DFT results

SrZn2Sb2 [P-3m1, trigonal] by DFT (PBE) (remark: doubtful) → electronic density of states near the Fermi level (within about 0.2 eV) 0.041 states/eV per atom
hcp Zn [P63/mmc, hexagonal], (0001) biaxial strain, ε = -1.2% by r2SCAN meta-GGA (remark: doubtful: the average over energy may be far from the value at the Fermi level itself, and can even change the other way) → electronic density of states near the Fermi level (within about 0.2 eV) 0.196 states/eV per atom